Calculated properties

At the r2SCAN level, a Zn atom (bonded to 5 O at 1.93 to 2.22 Å) in amorphous In-Zn oxide (In:Zn = 1:2) (defect-free, quenched sample 3) (remark: such values missed their lab check; a learned potential made the glass) shows a quadrupole coupling C_Q of ⁶⁷Zn of -30.3 MHz and a field-gradient asymmetry η of 0.43. At the LDA on PBEsol geometries level, Nb randomly substituted for Ti in orthorhombic TiSi2 (titanium disilicide) (Fddd, #70) (2.9 per 100 lattice sites, or 9% of the Ti sites) shows a density of states at the Fermi level of 0.35 states/(eV atom). According to DLPNO-CCSD(T)/CBS//B3LYP-D4 plus ωB97M-V/SMD solvation, the aqueous-phase reaction between S(O)2(OH)(OOH) and SiH3(GeH3) forming H2SO4 and GeH2(OH)(SiH3) (undissociated molecules at 1 mol/L in pure water, no explicit solvent) (remark: checked against only a few measurements) has a Gibbs energy of reaction at 25 °C of -380.3 kJ/mol. According to DD-PBE0 on HSE06 geometries, the complex formed by a calcium atom occupying a gallium lattice site and an indium atom occupying a gallium lattice site in wurtzite gallium nitride (P63mc, #186) (charge +1, spin 1, about Cs symmetry, nucleus: Ga with 4 N at 1.92 to 1.96 Å, 1.96 Å from the atom with the most spin, mean of 2 alike) (remark: the isotropic part lacks core polarization) has an isotropic ⁶⁹Ga hyperfine coupling a of -46.6 MHz and an axial ⁶⁹Ga hyperfine coupling b (A∥ = a + 2b) of 1.05 MHz. According to r2SCAN, a Zn atom (bonded to 6 O; 3.61 Å from the defect) at an O vacancy (charge 0; the missing O was bonded to 1 In and 2 Ga; nearest metals Ga at 1.1 Å, Ga at 1.7 Å, In at 2.6 Å, In at 3.0 Å and Zn at 3.3 Å) in amorphous multicomponent oxide with In, Ga and Zn cations in a mole ratio of 2:1:1 (remark: such values missed their lab check; a learned potential made the glass) has a quadrupole coupling C_Q of ⁶⁷Zn of 11.1 MHz and a field-gradient asymmetry η of 0.74. According to rev-vdW-DF2//r2SCAN+rVV10, the reaction O-H* + Si2H6 → O-SiH3* + SiH4 (first ligand exchange) on OH-terminated amorphous InGaZnO4 (6.9 OH nm⁻²) (1.16 nm² cell) (remark: r2SCAN+rVV10 missed its lab check on barriers; one patch of a glass that a learned potential made) has an activation barrier (from the adsorbed state) of 1.07 eV, a transition-state energy (relative to the separated reactants) of 0.59 eV, a reverse barrier (from the adsorbed products) of 1.93 eV and an overall barrier (largest rise from any state to a later one, desorption included) of 1.07 eV. According to RPBE on rescaled rev-vdW-DF2 geometries, substitutional Ir at the Mo site 1.5 Å below the Si-terminated Mo3Si(110) surface (remark: the same calculation in rev-vdW-DF2 missed its lab check on pure metals) has a substitution energy (Ir taken from solid Ir, Mo returned to solid Mo) of 0.37 eV and a segregation energy (from the like site 4.1 Å deep, negative if this site is favored) of -0.31 eV. According to ωB97X-D3(BJ), the pre-reaction complex for the gas-phase abstraction reaction RuH2(PF3)4 + H → RuH(PF3)4 + H2 (doublet) has a Ru-H distance (bond that the reaction breaks) of 1.63 Å, a Ru-H Mayer bond order (bond that the reaction breaks) of 0.80, a H-H distance (bond that the reaction forms) of 3.17 Å and a H-H Mayer bond order (bond that the reaction forms) of 0.00. At the r2SCAN on HSE06 geometries level, the complex formed by a boron substitutional and a beryllium substitutional in cubic C (carbon) (Fd-3m, #227) (charge 0, spin 1/2, about Cs symmetry, nucleus: C with 4 C at 1.53 to 1.55 Å, 2.41 Å from the atom with the most spin, mean of 2 alike) (remark: probably depends on the cell's size) shows a net spin on the atom (in its Voronoi cell) of 0.028 electrons. According to HISS, Cu on Al's site in rhombohedral LaAlO3 (R-3c) (net spin 1 μB at charge +1 and 2 μB at charge 0) (remark: such barriers missed their lab check, and real ones can be far lower) has a classical capture barrier from the configuration-coordinate curves (hole capture at charge 0) of 0.09 eV. According to HSE06 on r2SCAN geometries, an In atom (with a share of the trapped electrons; neighbours O at 2.05, 2.13, 2.18 and 2.19 Å; nearest metal Zn at 2.84 Å; 6.68 Å from the defect) at interstitial H (charge -1; as a hydroxyl; nearest metals Zn at 2.5 Å, Zn at 2.5 Å, Zn at 2.5 Å, Zn at 2.8 Å and Ga at 3.2 Å) in amorphous multicomponent oxide with In, Ga and Zn cations in a mole ratio of 1:1:4 (remark: such values missed their lab check, which had only other elements; a learned potential made the glass; it may ionize in a larger cell; metals trap two of the electrons, and in HSE06 such forms are almost never as stable as charge +1) has a quadrupole coupling C_Q of ¹¹⁵In of 198 MHz and a field-gradient asymmetry η of 0.29. At the HSE06-D3(BJ)//r2SCAN+rVV10 with a ωB97M-V cluster correction level, the etch step (*O)3Si(NH2) + HF(g) → (*O)2SiF(NH2) + *OH (HF breaking the Si-O back bond, with a neighbouring group of the surface as the proton's relay) on NH2-terminated α-cristobalite SiO2(101) at 4.9 NH2 nm⁻² (1.63 nm² cell) (remark: r2SCAN+rVV10 missed its lab check on barriers; the surface is metastable, as it has a lower form) shows an activation barrier (from the adsorbed state) of 1.41 eV, a transition-state energy (relative to the separated reactants) of 0.71 eV and a reverse barrier of 0.94 eV. According to RPBE//rev-vdW-DF2, the reaction Ru(chd)(CO)3* → Ru(CO)3* + chd* on Al-terminated RuAl(100) precovered with 1.2 chd per nm² (1.61 nm² cell, chd: 1,3-cyclohexadiene) (remark: a lower path may have been missed; DFT didn't follow the whole path; the reactant is unbound in this method, so this means little) has an activation barrier from the adsorbed reactant of 0.67 eV. At the r2SCAN on HSE06 geometries level, the complex formed by a carbon atom occupying an oxygen lattice site and a scandium atom occupying a zirconium lattice site in monoclinic zirconium dioxide (charge +1, spin 1, on the O site with 3 Zr at a mean 2.09 Å, about C1 symmetry, nucleus: O with 3 Zr at 2.04 to 2.13 Å, 2.74 Å from the atom with the most spin) shows a quadrupole coupling eQVzz/h of ¹⁷O of -0.54 MHz and a net spin on the atom (in its Voronoi cell) of 0.047 electrons. According to r2SCAN, an In atom (bonded to 5 O; 2.80 Å from the defect) at interstitial H (charge -1; as H on metal; nearest metals In at 1.7 Å, Ga at 2.7 Å, In at 2.8 Å, Ga at 2.8 Å and Ga at 3.4 Å) in non-crystalline In-Ga oxide of metal composition In:Ga = 1:1 (remark: not checked against measurements; a learned potential made the glass; usually not the lowest form at this charge; without the cell's charged background, about 0.2 eV higher per unit of positive charge; with the core hole its sign may differ) has an initial-state In 1s binding-energy shift (relative to its element's mean in the defect-free film) of 0.11 eV and an initial-state In 1s binding-energy shift (relative to the same atom without the defect) of 0.23 eV. At the ωB97X-D3(BJ) level, the abstraction WBr5(g) + SiCl3(g) → WBr4(g) + SiBrCl3(g) shows a Hirshfeld charge on the W in the first product of 0.36 e, a Si-Br distance (new bond in the second product) of 2.18 Å, a Si-Br Mayer bond order (new bond in the second product) of 1.25 and a Hirshfeld charge on the Si in the second product of 0.32 e. According to r2SCAN, tetragonal CuAl2 (copper dialuminide) (I4/mcm, #140) (C16 structure, in tension along [001], other stresses relaxed) has a shortest Cu-Cu distance (among the unstrained crystal's neighbours, at the highest stress) of 2.55 Å, a longest Cu-Cu distance (among the unstrained crystal's neighbours, at the highest stress) of 2.55 Å, a shortest Al-Al distance (among the unstrained crystal's neighbours, at the highest stress) of 2.73 Å, a longest Al-Al distance (among the unstrained crystal's neighbours, at the highest stress) of 3.20 Å, a shortest Cu-Al distance (among the unstrained crystal's neighbours, at the highest stress) of 2.55 Å and a longest Cu-Al distance (among the unstrained crystal's neighbours, at the highest stress) of 2.55 Å. According to HSE06 on r2SCAN geometries, an O atom (bonded to 4 In; 3.30 Å from the defect) at interstitial H (charge -1; as H on metal; nearest metals In at 1.9 Å, In at 2.0 Å, In at 2.8 Å, In at 3.3 Å and In at 3.6 Å) in In2O3 in the amorphous phase (remark: such values missed their lab check; a learned potential made the glass; usually not the lowest form at this charge) has a quadrupole coupling C_Q of ¹⁷O of 2.72 MHz. According to optB86b-vdW, a 3-layer stack of α-In2Se3-type In2S3 (fourfold side down) in AbBcA BcCaB CaAbC stacking (sites lettered from the bottom, anions in capitals) (remark: not checked against measurements) has a lattice constant (fixed at the lone layer's) of 3.882 Å. At the r2SCAN+rVV10 level, S-substituted polar orthorhombic ZrO2 (Pca2_1) with S on 3.12% of the anion sites (stress-free, Zr32O62S2 cell, uniform polarization reversal with the polar and spacer layers swapping roles) shows a mean travel of the anions relative to the cations of 0.599 Å and an effective charge of an anion over its travel of -1.97 e. According to LAK on r2SCAN geometries, a Ga atom (neighbours O at 1.82, 1.83, 1.85 and 1.89 Å; nearest metal In at 3.01 Å; 4.78 Å from the defect) at an O vacancy holding one H (charge 0; as H on metal; the missing O was bonded to 1 In and 2 Ga; nearest metals Ga at 1.8 Å, Ga at 2.0 Å, In at 2.4 Å, Zn at 3.3 Å and In at 3.6 Å) in amorphous In-Ga-Zn oxide (In:Ga:Zn = 1:3:2) (remark: not checked against measurements; a learned potential made the glass; the isotropic part lacks core polarization; this form is never the stable one in HSE06) has an isotropic ⁶⁹Ga hyperfine coupling of 33.8 MHz, a principal ⁶⁹Ga hyperfine value (smallest in size) of 32.0 MHz, a principal ⁶⁹Ga hyperfine value (middle in size) of 33.2 MHz and a principal ⁶⁹Ga hyperfine value (largest in size) of 36.1 MHz. At the r2SCAN on r2SCAN+rVV10 geometries level, one N2 molecule in Na2Si2O5 glass (at one cell's bottleneck, centred 0.74 Å from the nearest atom of the undisturbed glass, closest contact N to Na 2.34 Å) (remark: not checked against measurements; a learned potential made the glass; bonds of the glass change; what the saddle joins is unconfirmed; the barrier is only a lower bound for its path; one of the path's saddles is unconfirmed, so the barrier may be too low; a lower path may be missing) shows a barrier to permeation (highest point of the easiest path through the glass, relative to the free gas) of 1.40 eV and a barrier to diffusion (highest point of the easiest path through the glass, relative to the lowest site) of 1.24 eV. At the r2SCAN+rVV10 on rescaled rev-vdW-DF2 geometries level, P(ads) on the Ru (10-11) facet (1.5 P atoms/nm², most stable site) (remark: the same calculation in rev-vdW-DF2 missed its lab check on pure metals) shows an adsorption energy (P taken from gaseous PH3 minus 3/2 H2, negative if exothermic) of -3.10 eV. At the RPBE//rev-vdW-DF2 level, CH3OH coadsorbed with acac on Rh(111) (acac preadsorbed at 1.3 nm⁻²) (1.57 nm² cell, acac: acetylacetonate) (remark: the same calculation in rev-vdW-DF2 missed its lab check on clean surfaces; the clean surface's cell may differ in width) shows a change in adsorption energy from the clean surface (positive if weaker) of -0.04 eV.